{"compound": "amorphous InGaZnO4 with a low mass density of 5.24 g cm⁻³", "system": "Ga atom (neighbours O at 1.81, 1.91 and 1.92 Å; nearest metal Zn at 2.75 Å; 1.82 Å from the defect) with the most spin in its sphere at an O vacancy (charge +1; the missing O was bonded to 2 Ga and 1 Zn; nearest metals Ga at 1.8 Å, Ga at 1.8 Å, Zn at 2.1 Å, Zn at 2.9 Å and Zn at 3.6 Å)", "method": "LAK on r²SCAN geometries", "remark": "not checked against measurements; a learned potential made the glass; the structure isn't a minimum in HSE06; the isotropic part lacks core polarization; this form is never the stable one in HSE06", "isotropic hyperfine coupling a_iso of gallium-69 [MHz]": 2589, "⁶⁹Ga principal HFCC (smallest in magnitude) [MHz]": 2508, "principal ⁶⁹Ga hyperfine coupling constant of intermediate magnitude [MHz]": 2509, "principal ⁶⁹Ga HFCC (largest in magnitude) [MHz]": 2751}
{"compound": "amorphous oxide of In and Ga in the atomic ratio 1:5", "system": "Ga atom (neighbours O at 1.83, 1.85, 1.86 and 1.93 Å; nearest metal In at 3.00 Å; 4.41 Å from the defect) at an O vacancy holding two H (charge +1; as H2; the missing O was bonded to 3 Ga; nearest metals Ga at 2.2 Å, Ga at 2.2 Å, Ga at 2.5 Å, In at 3.5 Å and Ga at 3.7 Å)", "method": "HSE06 on r²SCAN geometries", "remark": "not checked against measurements; a learned potential made the glass; it may ionize in a larger cell; this method's Ga and In couplings were 30 to 70% too small in two measured radicals; the isotropic part lacks core polarization; this form is never the stable one in HSE06", "isotropic hyperfine coupling a_iso of gallium-69 [MHz]": 154, "⁶⁹Ga principal HFCC (smallest in magnitude) [MHz]": 150, "principal ⁶⁹Ga hyperfine coupling constant of intermediate magnitude [MHz]": 150, "principal ⁶⁹Ga HFCC (largest in magnitude) [MHz]": 161}
{"compound": "amorphous oxide of Ga and Zn in the atomic ratio 5:1", "system": "Ga atom (neighbours O at 1.81, 1.86, 1.88 and 1.93 Å; nearest metal Zn at 2.93 Å; 4.47 Å from the defect) at an O vacancy (charge +1; the missing O was bonded to 3 Ga; nearest metals Ga at 1.9 Å, Ga at 2.1 Å, Ga at 2.2 Å, Zn at 2.9 Å and Ga at 3.0 Å)", "method": "HSE06 on r²SCAN geometries", "remark": "not checked against measurements; a learned potential made the glass; it may ionize in a larger cell; this method's Ga and In couplings were 30 to 70% too small in two measured radicals; the isotropic part lacks core polarization; this form is never the stable one in HSE06", "isotropic hyperfine coupling a_iso of gallium-69 [MHz]": 146, "⁶⁹Ga principal HFCC (smallest in magnitude) [MHz]": 142, "principal ⁶⁹Ga hyperfine coupling constant of intermediate magnitude [MHz]": 142, "principal ⁶⁹Ga HFCC (largest in magnitude) [MHz]": 153}
{"compound": "amorphous phase of In-Ga-Zn-O with 1:3:2 cation stoichiometry", "system": "Ga atom (neighbours O at 1.89, 1.90 and 1.91 Å; nearest metal Zn at 2.99 Å; 1.64 Å from the defect) with the most spin in its sphere at an O vacancy (charge +1; the missing O was bonded to 1 In, 1 Ga and 2 Zn; nearest metals Ga at 1.6 Å, Zn at 1.9 Å, Zn at 2.3 Å, In at 2.7 Å and Ga at 3.5 Å)", "method": "LAK on r²SCAN geometries", "remark": "not checked against measurements; a learned potential made the glass; the isotropic part lacks core polarization; this form is never the stable one in HSE06", "isotropic hyperfine coupling a_iso of gallium-69 [MHz]": 2860, "⁶⁹Ga principal HFCC (smallest in magnitude) [MHz]": 2779, "principal ⁶⁹Ga hyperfine coupling constant of intermediate magnitude [MHz]": 2782, "principal ⁶⁹Ga HFCC (largest in magnitude) [MHz]": 3018}
{"compound": "amorphous In-Ga oxide (In:Ga = 2:1)", "system": "Ga atom (neighbours O at 1.84, 1.85 and 1.87 Å; nearest metal Ga at 3.07 Å; 1.89 Å from the defect) with the most spin in its sphere at an O vacancy (charge +1; the missing O was bonded to 2 In and 2 Ga; nearest metals Ga at 1.8 Å, Ga at 1.9 Å, In at 2.6 Å, In at 2.9 Å and Ga at 3.4 Å)", "method": "LAK on r²SCAN geometries", "remark": "not checked against measurements; a learned potential made the glass; the isotropic part lacks core polarization; this form is never the stable one in HSE06", "isotropic hyperfine coupling a_iso of gallium-69 [MHz]": 1623, "⁶⁹Ga principal HFCC (smallest in magnitude) [MHz]": 1553, "principal ⁶⁹Ga hyperfine coupling constant of intermediate magnitude [MHz]": 1555, "principal ⁶⁹Ga HFCC (largest in magnitude) [MHz]": 1760}
{"compound": "amorphous Ga-Zn oxide (Ga:Zn = 2:1)", "system": "Ga atom (neighbours O at 1.81, 1.83, 1.86 and 1.96 Å; nearest metal Zn at 2.74 Å; 4.65 Å from the defect) at an O vacancy (charge +1; the missing O was bonded to 3 Ga; nearest metals Ga at 1.8 Å, Ga at 1.9 Å, Ga at 2.7 Å, Ga at 3.4 Å and Zn at 3.4 Å)", "method": "LAK on r²SCAN geometries", "remark": "not checked against measurements; a learned potential made the glass; the isotropic part lacks core polarization; this form is never the stable one in HSE06", "isotropic hyperfine coupling a_iso of gallium-69 [MHz]": 103, "⁶⁹Ga principal HFCC (smallest in magnitude) [MHz]": 99.0, "principal ⁶⁹Ga hyperfine coupling constant of intermediate magnitude [MHz]": 100, "principal ⁶⁹Ga HFCC (largest in magnitude) [MHz]": 110}
{"compound": "amorphous oxide of Ga and Zn in the atomic ratio 1:1", "system": "Ga atom (neighbours O at 1.80, 1.84, 1.87 and 1.87 Å; nearest metal Zn at 2.93 Å; 4.58 Å from the defect) at an O vacancy (charge +1; the missing O was bonded to 2 Ga and 1 Zn; nearest metals Ga at 1.8 Å, Zn at 2.5 Å, Ga at 2.7 Å, Zn at 3.6 Å and Ga at 3.7 Å)", "method": "DFT (r2SCAN)", "remark": "not checked against measurements; a learned potential made the glass; this method's Ga and In couplings were 30 to 70% too small in two measured radicals; the isotropic part lacks core polarization; this form is never the stable one in HSE06", "isotropic hyperfine coupling a_iso of gallium-69 [MHz]": 70.9, "⁶⁹Ga principal HFCC (smallest in magnitude) [MHz]": 67.8, "principal ⁶⁹Ga hyperfine coupling constant of intermediate magnitude [MHz]": 68.0, "principal ⁶⁹Ga HFCC (largest in magnitude) [MHz]": 77.1}
{"compound": "amorphous oxide of Ga and Zn in the atomic ratio 1:5", "system": "Ga atom (neighbours O at 1.84, 1.85 and 1.87 Å; nearest metal Zn at 2.91 Å; 1.74 Å from the defect) with the most spin in its sphere at an O vacancy (charge +1; the missing O was bonded to 1 Ga and 3 Zn; nearest metals Ga at 1.7 Å, Zn at 1.9 Å, Zn at 2.5 Å, Zn at 2.7 Å and Ga at 3.2 Å)", "method": "HSE06 on r²SCAN geometries", "remark": "not checked against measurements; a learned potential made the glass; this method's Ga and In couplings were 30 to 70% too small in two measured radicals; the isotropic part lacks core polarization; this form is never the stable one in HSE06", "isotropic hyperfine coupling a_iso of gallium-69 [MHz]": 2111, "⁶⁹Ga principal HFCC (smallest in magnitude) [MHz]": 2037, "principal ⁶⁹Ga hyperfine coupling constant of intermediate magnitude [MHz]": 2038, "principal ⁶⁹Ga HFCC (largest in magnitude) [MHz]": 2258}
{"compound": "amorphous Ga-Zn oxide (Ga:Zn = 1:2)", "system": "Ga atom (neighbours O at 1.82, 1.83, 1.87 and 1.90 Å; nearest metal Zn at 3.03 Å; 4.18 Å from the defect) at interstitial H (charge 0; as H on metal; nearest metals Zn at 1.7 Å, Ga at 1.9 Å, Ga at 2.7 Å, Zn at 2.9 Å and Ga at 2.9 Å)", "method": "DFT (r2SCAN)", "remark": "a learned potential made the glass; the structure isn't a minimum in HSE06; this method's Ga and In couplings were 30 to 70% too small in two measured radicals; the isotropic part lacks core polarization; this form is never the stable one in HSE06", "isotropic hyperfine coupling a_iso of gallium-69 [MHz]": 23.4, "⁶⁹Ga principal HFCC (smallest in magnitude) [MHz]": 19.4, "principal ⁶⁹Ga hyperfine coupling constant of intermediate magnitude [MHz]": 19.8, "principal ⁶⁹Ga HFCC (largest in magnitude) [MHz]": 31.0}
{"compound": "Ga2O3 in the amorphous phase", "system": "Ga atom (neighbours O at 1.86, 1.86, 1.88 and 1.92 Å; nearest metal Ga at 2.81 Å; 2.28 Å from the defect) at an O vacancy (charge +1; the missing O was bonded to 3 Ga; nearest metals Ga at 1.9 Å, Ga at 2.3 Å, Ga at 2.9 Å, Ga at 3.2 Å and Ga at 3.5 Å)", "method": "DFT (r2SCAN)", "remark": "not checked against measurements; a learned potential made the glass; this method's Ga and In couplings were 30 to 70% too small in two measured radicals; the isotropic part lacks core polarization; this form is never the stable one in HSE06", "isotropic hyperfine coupling a_iso of gallium-69 [MHz]": 26.7, "⁶⁹Ga principal HFCC (smallest in magnitude) [MHz]": 22.9, "principal ⁶⁹Ga hyperfine coupling constant of intermediate magnitude [MHz]": 24.4, "principal ⁶⁹Ga HFCC (largest in magnitude) [MHz]": 32.9}
{"compound": "amorphous oxide of In and Ga in the atomic ratio 1:2", "system": "Ga atom (neighbours O at 1.82, 1.94 and 1.98 Å; nearest metal Ga at 2.89 Å; 1.78 Å from the defect) with the most spin in its sphere at an O vacancy (charge +1; the missing O was bonded to 3 Ga; nearest metals Ga at 1.8 Å, Ga at 2.3 Å, Ga at 2.7 Å, Ga at 2.9 Å and Ga at 3.0 Å)", "method": "LAK on r²SCAN geometries", "remark": "not checked against measurements; a learned potential made the glass; it may ionize in a larger cell; the isotropic part lacks core polarization; this form is never the stable one in HSE06", "isotropic hyperfine coupling a_iso of gallium-69 [MHz]": 3392, "⁶⁹Ga principal HFCC (smallest in magnitude) [MHz]": 3317, "principal ⁶⁹Ga hyperfine coupling constant of intermediate magnitude [MHz]": 3319, "principal ⁶⁹Ga HFCC (largest in magnitude) [MHz]": 3538}
{"compound": "amorphous phase of In-Ga-Zn-O with 1:2:1 cation stoichiometry", "system": "Ga atom (neighbours O at 1.83, 1.86 and 1.87 Å; nearest metal Zn at 2.91 Å; 1.9 Å from the defect) with the most spin in its sphere at an O vacancy (charge +1; the missing O was bonded to 2 Ga and 1 Zn; nearest metals Zn at 1.8 Å, Ga at 1.9 Å, Ga at 2.3 Å, Ga at 2.9 Å and Ga at 3.6 Å)", "method": "DFT (r2SCAN)", "remark": "not checked against measurements; a learned potential made the glass; this method's Ga and In couplings were 30 to 70% too small in two measured radicals; the isotropic part lacks core polarization; this form is never the stable one in HSE06", "isotropic hyperfine coupling a_iso of gallium-69 [MHz]": 1927, "⁶⁹Ga principal HFCC (smallest in magnitude) [MHz]": 1856, "principal ⁶⁹Ga hyperfine coupling constant of intermediate magnitude [MHz]": 1858, "principal ⁶⁹Ga HFCC (largest in magnitude) [MHz]": 2067}
{"compound": "amorphous phase of In-Ga-Zn-O with 1:3:6 cation stoichiometry", "system": "Ga atom (neighbours O at 1.82, 1.84 and 1.88 Å; nearest metal Ga at 2.72 Å; 2.82 Å from the defect) with the most spin in its sphere at an O vacancy holding one H (charge 0; as H on metal; the missing O was bonded to 1 Ga and 3 Zn; nearest metals Ga at 1.8 Å, Zn at 1.9 Å, Zn at 2.4 Å, Zn at 2.7 Å and Ga at 2.9 Å)", "method": "LAK on r²SCAN geometries", "remark": "not checked against measurements; a learned potential made the glass; it may ionize in a larger cell; the isotropic part lacks core polarization; this form is never the stable one in HSE06", "isotropic hyperfine coupling a_iso of gallium-69 [MHz]": 1350, "⁶⁹Ga principal HFCC (smallest in magnitude) [MHz]": 1296, "principal ⁶⁹Ga hyperfine coupling constant of intermediate magnitude [MHz]": 1300, "principal ⁶⁹Ga HFCC (largest in magnitude) [MHz]": 1455}
{"compound": "amorphous phase of In-Ga-Zn-O with 1:4:1 cation stoichiometry", "system": "Ga atom (neighbours O at 1.86, 1.95, 2.00, 2.05, 2.08 and 2.10 Å; nearest metal Zn at 2.82 Å; 4.76 Å from the defect) at an O vacancy (charge +1; the missing O was bonded to 1 In and 2 Ga; nearest metals Ga at 1.8 Å, Ga at 2.0 Å, In at 3.1 Å, Ga at 3.2 Å and Zn at 3.3 Å)", "method": "HSE06 on r²SCAN geometries", "remark": "not checked against measurements; a learned potential made the glass; this method's Ga and In couplings were 30 to 70% too small in two measured radicals; the isotropic part lacks core polarization; this form is never the stable one in HSE06", "isotropic hyperfine coupling a_iso of gallium-69 [MHz]": 79.2, "⁶⁹Ga principal HFCC (smallest in magnitude) [MHz]": 76.9, "principal ⁶⁹Ga hyperfine coupling constant of intermediate magnitude [MHz]": 77.0, "principal ⁶⁹Ga HFCC (largest in magnitude) [MHz]": 83.7}
{"compound": "amorphous In-Ga oxide (In:Ga = 1:1)", "system": "Ga atom (neighbours O at 1.82, 1.85, 1.88 and 1.94 Å; nearest metal Ga at 2.94 Å; 4.19 Å from the defect) at interstitial H (charge 0; as H on metal; nearest metals Ga at 1.9 Å, Ga at 2.5 Å, In at 2.7 Å, Ga at 2.7 Å and In at 2.7 Å)", "method": "DFT (r2SCAN)", "remark": "a learned potential made the glass; this method's Ga and In couplings were 30 to 70% too small in two measured radicals; the isotropic part lacks core polarization; this form is never the stable one in HSE06", "isotropic hyperfine coupling a_iso of gallium-69 [MHz]": 47.7, "⁶⁹Ga principal HFCC (smallest in magnitude) [MHz]": 44.5, "principal ⁶⁹Ga hyperfine coupling constant of intermediate magnitude [MHz]": 44.7, "principal ⁶⁹Ga HFCC (largest in magnitude) [MHz]": 53.9}
{"compound": "amorphous phase of In-Ga-Zn-O with 2:3:1 cation stoichiometry", "system": "Ga atom (neighbours O at 1.80, 1.85, 1.90 and 1.92 Å; nearest metal Ga at 2.65 Å; 1.84 Å from the defect) at an O vacancy (charge +1; the missing O was bonded to 2 Ga and 1 Zn; nearest metals Ga at 1.8 Å, Zn at 2.1 Å, Ga at 2.2 Å, Zn at 2.8 Å and Ga at 3.2 Å)", "method": "HSE06 on r²SCAN geometries", "remark": "not checked against measurements; a learned potential made the glass; it may ionize in a larger cell; this method's Ga and In couplings were 30 to 70% too small in two measured radicals; the isotropic part lacks core polarization; this form is never the stable one in HSE06", "isotropic hyperfine coupling a_iso of gallium-69 [MHz]": 71.5, "⁶⁹Ga principal HFCC (smallest in magnitude) [MHz]": 66.7, "principal ⁶⁹Ga hyperfine coupling constant of intermediate magnitude [MHz]": 67.7, "principal ⁶⁹Ga HFCC (largest in magnitude) [MHz]": 80.2}